With r2SCAN meta-GGA, we obtain for Ba20Ta8O39 [C2] an enthalpy of formation of -3.1 eV/atom. Calculations on LiMn3F7 [Cmcm] with r2SCAN+U yield an electron effective mass of 0.57 mₑ. Calculations on LaNdH2I4 [P-6m2] with r2SCAN+rVV10 yield an enthalpy of formation of -1.5 eV/atom. With HSE06 hybrid DFT, we obtain for Rb3Na2CuP2 [P6_3/mmc] a calculated smallest direct band-gap energy E_g,dir of 1.07 eV and a calculated SOC-corrected band gap of 1.04 eV. Calculations on Ag3CuSe2 [Ibam] with r2SCAN meta-GGA yield a linear pressure coefficient of E_g of -245 meV/GPa, a calculated ∂E_g/∂(ln V) of 7.14 eV, a calculated slope of the minimum direct gap vs. ln(V/V_0) of 10.0 eV and a bulk modulus B of 29.1 GPa. With r2SCAN+rVV10, we obtain for Ba3AlAs3 [Pnma] an electron m* (∥ b) of 0.19 mₑ, an electron mass parallel to the a-axis of 0.75 mₑ and a m_e* along c of 0.94 mₑ. Calculations on PdAu2Sn2 [C2/c] with r2SCAN meta-GGA yield an electron occupation of the 5p subshell per tin atom of 2.5 and a barycentre of the filled part of the Sn 5p band referenced to the Fermi energy of -3.71 eV. Calculations on Nb3VMn2 [P4/mmm] with r2SCAN meta-GGA yield an electron occupation of the 4d subshell per niobium atom of 4.3, a barycentre of the filled part of the Nb 4d band referenced to the Fermi energy of -2.38 eV, an electron occupation of the 3d subshell per vanadium atom of 3.9, a barycentre of the filled part of the V 3d band referenced to the Fermi energy of -1.37 eV, an electron occupation of the 3d subshell per manganese atom of 5.9 and a barycentre of the filled part of the Mn 3d band referenced to the Fermi energy of -1.78 eV.